formula & system & theory & remark & segregation energy from a substitutional site in bulk WSi2 (negative if bound) [eV] \\
\hline
Ni_W substitutional defect at the (114) symmetric [1-10]-tilt grain boundary in C11b WSi2 & solute on the W site 1.1 Å away from the interface plane, boundary area of 0.82 nm² per solute atom & r2SCAN meta-GGA & not checked against measurements & -1.96 \\